Calculated properties

* Ba3ZnNi2O6 (C2): GGA-PBEsol cell volume per atom 16.0 Å³/atom
* BaSrIn2P2 (Imma): GGA-PBEsol cell volume per atom 29.7 Å³/atom
* Zr5FePt2 (Pbam): r²SCAN+rVV10 cell volume per atom 19.6 Å³/atom
* VCr7 (Cmmm): r²SCAN cell volume per atom 11.5 Å³/atom
* Sr3Ga2P4 (C2/c): GGA-PBEsol cell volume per atom 24.3 Å³/atom
* Cu11Al (P-62m): EAM (force field) cell volume per atom 11.7 Å³/atom
* Au4In5Sn3 (I-42m): r²SCAN cell volume per atom 24.2 Å³/atom
* HfSnPtSe6 (R3): r²SCAN+D3(BJ) cell volume per atom 24.8 Å³/atom